Task: estimate the LDA result for GaScInN3 [P3m1, #156].
Answer: calculated smallest direct gap 1.518 eV

Q: What does GGA-PBE give for PbTi2NbO6 [P4/mmm, #123]?
A: The volume is 12 Å³/atom.